With r²SCAN, we obtain for Sb_Co[0] in Mn2CoSb [F-43m] (32-atom supercell, referenced to the pure elements) (remark: doubtful: the run may have ended in a false, metastable or unconverged electronic or spin state) a defect formation energy of 2.67 eV.

Calculations on a (100)-oriented AgHg2AlSe4 surface [I-42m] (15.0 Å thin film) with rMS-RPBEl yield an ionization energy of 5.87 eV.

With PBEsol, we obtain for SrCaMo2O8 [I-4] a static permittivity of 11.1.

Calculations on CdZn2O3 [I4/mmm] with r²SCAN yield a volume of 11.1 Å³/atom.

Calculations on a (010)-oriented ordered Sr0.5Ca0.5O2 surface [C2/m] (9.5 Å thin film) with vdW-DF3-opt1 yield an electron affinity of 1.71 eV.

Calculations on the (010) surface of Sr2ScSbO6 [P21/c] (8.5 Å film) with HSE06 yield a computed smallest direct gap of 3.869 eV.

With PBE0-1/3, we obtain for Va_Mn[0] in melilite-type Sr2MnSi2O7 (48-atom simulation cell) a computed widest gap near the Fermi level of 4.091 eV, a computed gap between filled and empty levels of 4.091 eV, a net spin moment of the cell of 13 μB and a largest spin moment on one atom of 4.277 μB.

Calculations on CdCo2F6 [P-31m] with BLYP yield a net moment of 0.67 μB/atom.